First-principles data

With RPBE on r2SCAN+rVV10 geometries, we obtain for single Pd atom on freestanding monolayer 1H-MoTe2 with a V_Mo defect (remark: not checked against measurements; leaving the opening costs more) a cross-layer diffusion barrier from the global-minimum site of 2.31 eV.